r²SCAN+rVV10 predicts that the band of the C-O stretch of CO bonded to three Rh (one mode per cell) at the reacting site after the step CoCp(CO)2 → Co(C5H5)(CO)* + CO* on clean Rh(111) surface (computational cell 1.0 nm² in area) (remark: the product may have lower forms) has a mean length of the stretching bonds of 1.191 Å and a Cartesian force constant between the bond's two atoms (along the bond) of 73.4 eV/Å².
DFT (PBEsol) predicts that the band of the antisymmetric Si-O stretch of O bonded to two Si (one mode per cell) at the reacting site before the step O-SiMe3* + SiCl4 → O-SiCl3* + SiMe3Cl (earlier: SiMe3(NMe2) binds at O-H and loses NMe2 as HNMe2) on α-cristobalite SiO2(101) surface with 4.9 single silanol groups per nm² (computational cell 1.6 nm² in area) has a mean length of the stretching bonds of 1.637 Å.
rev-vdW-DF2 gives the band of the antisymmetric Hf-O stretch of O bonded to two Al and Hf (mixed with the skeletal bend at Al bonded to six O; one mode per cell) at the reacting site before the step O-H* + (O)2HfCl2* → (O)3HfCl* + HCl (earlier: HfCl4 binds at O-H and loses Cl as HCl, then the grafted group loses Cl as HCl to another O-H) on hydroxylated α-Al2O3(0001) slab bearing 15.3 bridging OH per square nanometer of surface (computational cell 1.4 nm² in area) a mean length of the stretching bonds of 1.928 Å.
HSE06-D3(BJ) gives the band of the Si-O stretch of O bonded to Hf and Si (mixed with the Hf-O stretch of O bonded to Hf and Si; one mode per cell) at the reacting site after the step O-H* + HfCl4 → O-HfCl3* + HCl on β-Si3N4(0001) with OH and NH coverages of 6.0 and 6.0 nm⁻² (computational cell 1.5 nm² in area) (remark: the product may have lower forms) a mean length of the stretching bonds of 1.632 Å.
DFT (PBEsol) predicts that the band of the Si-O stretch of O bonded to Hf and Si (one mode per cell) at the reacting site after the step O-H* + SiMe3Cl → O-SiMe3* + HCl on hydroxylated monoclinic HfO2(-111), with 2.3 terminal OH and 2.3 bridging OH per nm² (1.3 nm² cell) (remark: the product may have lower forms) has a mean length of the stretching bonds of 1.652 Å.
DFT (PBEsol) predicts that the band of the Co-C stretch of CH bonded to two C and Co (one mode per cell) at the reacting site after the step CoCp(CO)2 → Co(C5H5)(CO)* + CO* on clean Mo(110) surface (computational cell 1.1 nm² in area) (remark: the product may have lower forms) has a mean length of the stretching bonds of 2.071 Å.
rev-vdW-DF2 predicts that the band of the O-H stretch of hydrogen-bonded OH bonded to In and Zr (one mode per cell) at the reacting site before the step O-ZrCl3* + H2O → O-ZrCl2(OH)* + HCl (earlier: ZrCl4 binds at O-H and loses Cl as HCl) on amorphous InGaZnO4 with a surface OH density of 6.9 nm⁻² (computational cell 1.2 nm² in area) (remark: one small patch, and a learned potential made the glass; other bonds also changed, which the equation doesn't show) has a mean length of the stretching bonds of 1.046 Å.
r²SCAN+rVV10 gives the band of the Cu-O stretch of O bonded to C and Cu (mixed with the skeletal bend at C bonded to two C and O; one mode per cell) at the reacting site after the step Cu(acac)2 → Cu(acac)* + acac* on clean Ru(0001) surface (computational cell 1.0 nm² in area) (remark: the product may have lower forms) a mean length of the stretching bonds of 1.901 Å, a Cartesian force constant between the bond's two atoms (along the bond) of 6.6 eV/Å² and a share of the named motion in the band of 22 %.
DFT (PBEsol) gives the band of the antisymmetric Ge-H stretch of GeH3 bonded to Si (4 modes per cell) at the reacting site after the step Ge2H6(g) → GeH3* + GeH3* (at two neighbouring top atoms (bare Si and bare Si)) on otherwise H-passivated (111) surface of Si (computational cell 1.2 nm² in area) (remark: the product may have lower forms) a mean length of the stretching bonds of 1.537 Å.
rev-vdW-DF2 gives the band of the Mo-O stretch of O bonded to Mo and Zr (the higher in wavenumber of 2 such; one mode per cell) at the reacting site after the step MoO2Cl2 → MoO2Cl* + Cl* on clean monoclinic ZrO2(-111) surface (computational cell 1.3 nm² in area) (remark: the product may have lower forms) a mean length of the stretching bonds of 1.733 Å.